Calculated properties

bare Ru(0001) versus methylated amorphous SiO2 (a model of SiOCH), with 2.8 Si-CH3 and 1.4 OH per nm², initial uptake of tricarbonyl(1,3-cyclohexadiene)ruthenium after the inhibitor butylphosphonic acid (100 Pa; a full layer wherever it stays), precursor at 10 Pa by transition-state theory on r²SCAN+rVV10 (no better than guessing on published processes) (remark: this method missed its lab check on sticking probabilities; first steps on ideal surfaces, not a film's selectivity; one patch of a glass that a learned potential made; the slab may have a lower form; this approach missed its lab check on selectivity; uptake on Ru(0001) is rough; uptake on SiOCH may be too high) → log10 of the Ru(0001)/SiOCH uptake rate ratio at 150 °C -47.7, log10 of the Ru(0001)/SiOCH uptake rate ratio at 250 °C -38.9